Computed values

Calculations on monoclinic FeWS2Se2 (C2/m, no. 12) with rVV10 (remark: without LO-TO splitting) yield a top zone-centre optical mode of 344 1/cm.